Calculated properties

According to DFT (r2SCAN), LiBa2AlO4 (space group P21/m) has a ⟨V_Bader⟩(Li) of 3.2 Å^3, a ⟨V_Bader⟩(Ba) of 23.7 Å^3, a ⟨V_Bader⟩(Al) of 3.5 Å^3 and a ⟨V_Bader⟩(O) of 17.0 Å^3. According to DFT (r2SCAN), SrLaRh2O6 (space group #31) has a ⟨V_Bader⟩(Sr) of 14.9 Å^3, a ⟨V_Bader⟩(La) of 17.2 Å^3, a ⟨V_Bader⟩(Rh) of 11.2 Å^3 and a ⟨V_Bader⟩(O) of 11.4 Å^3. At the r2SCAN+rVV10 level, LiPbBiBr6 (space group #163) shows a ⟨V_Bader⟩(Li) of 3.9 Å^3, a ⟨V_Bader⟩(Pb) of 25.5 Å^3, a ⟨V_Bader⟩(Bi) of 21.9 Å^3 and a ⟨V_Bader⟩(Br) of 38.6 Å^3. At the DFT (r2SCAN) level, NdRhGe2 (space group #63) shows a ⟨V_Bader⟩(Nd) of 20.3 Å^3, a ⟨V_Bader⟩(Rh) of 20.0 Å^3 and a ⟨V_Bader⟩(Ge) of 19.8 Å^3. According to r2SCAN+rVV10, AgTiF6 (space group #12) has a ⟨V_Bader⟩(Ag) of 15.3 Å^3, a ⟨V_Bader⟩(Ti) of 6.5 Å^3 and a ⟨V_Bader⟩(F) of 14.6 Å^3. According to DFT (r2SCAN), CoNiRhPt (space group #119) has a ⟨V_Bader⟩(Co) of 9.9 Å^3, a ⟨V_Bader⟩(Ni) of 10.3 Å^3, a ⟨V_Bader⟩(Rh) of 14.5 Å^3 and a ⟨V_Bader⟩(Pt) of 17.0 Å^3. According to DFT (r2SCAN), Ru2HfIn (space group #225) has a ⟨V_Bader⟩(Ru) of 19.1 Å^3, a ⟨V_Bader⟩(Hf) of 12.7 Å^3 and a ⟨V_Bader⟩(In) of 15.3 Å^3. According to r2SCAN+rVV10, BaLa5Te8 (space group #82) has a ⟨V_Bader⟩(Ba) of 26.2 Å^3, a ⟨V_Bader⟩(La) of 23.6 Å^3 and a ⟨V_Bader⟩(Te) of 40.1 Å^3. According to DFT (r2SCAN), Fe3Rh4Ir2 (space group C2/m) has a ⟨V_Bader⟩(Fe) of 10.0 Å^3, a ⟨V_Bader⟩(Rh) of 14.7 Å^3 and a ⟨V_Bader⟩(Ir) of 16.1 Å^3. At the DFT (r2SCAN) level, CeGdPt6 (space group #123) shows a ⟨V_Bader⟩(Ce) of 15.5 Å^3, a ⟨V_Bader⟩(Gd) of 14.0 Å^3 and a ⟨V_Bader⟩(Pt) of 18.6 Å^3. At the r2SCAN+rVV10 level, ordered Rb0.5K0.5CdBr3 (space group #15) shows a ⟨V_Bader⟩(Rb) of 26.5 Å^3, a ⟨V_Bader⟩(K) of 22.1 Å^3, a ⟨V_Bader⟩(Cd) of 19.8 Å^3 and a ⟨V_Bader⟩(Br) of 39.4 Å^3. According to DFT (r2SCAN), Mg8Zn2Al (space group Immm) has a ⟨V_Bader⟩(Mg) of 8.8 Å^3, a ⟨V_Bader⟩(Zn) of 47.3 Å^3 and a ⟨V_Bader⟩(Al) of 58.2 Å^3.